PBE predicts that OsW2 (space group I4/mcm, tetragonal) has a mass per unit volume of 18.86 g/cm^3, an energy above the convex hull of competing phases of 289 meV atom⁻¹, a cohesive energy of the solid of 8.14 eV/atom and an electronic DOS g(E_F) of 1.00 per eV per atom.

r2SCAN predicts that NaPt4Bi (space group F-43m) has a mass per unit volume of 15.28 g/cm^3, an energy above the convex hull of competing phases of 50 meV atom⁻¹, a cohesive energy of the solid of 4.61 eV/atom and an electronic DOS g(E_F) of 0.67 per eV per atom.